{"compound": "atomic Cl on the Ni/Si-terminated NiSi(111) surface", "system": "axes b < a < c, 1.3 Cl atoms/nm², most stable site", "method": "rev-vdW-DF2", "maximal displacement magnitude among host atoms [Å]": 0.07, "E_strain(host) [eV]": 0.05}
{"compound": "methylated a-SiO₂ (SiOCH model) with 2.8 Si-CH₃ and 1.4 OH per nm²", "system": "reaction O-H* + Ru(dmbd)(CO)3 → O-Ru(CO)3(dmbd·H)* (Ru(dmbd)(CO)3 = tricarbonyl(2,3-dimethylbutadiene)ruthenium) at a full inhibitor layer of acetic acid (bound by AcOH + OH* → C2H3O2* + H2O; 0.7 per nm²), 1.45 nm² supercell", "method": "rev-vdW-DF2//r²SCAN+rVV10", "remark": "not checked against measurements; one patch of a glass that a learned potential made; the slab may have a lower form", "energy of the adsorbed products relative to the separated reactants [eV]": 1.55}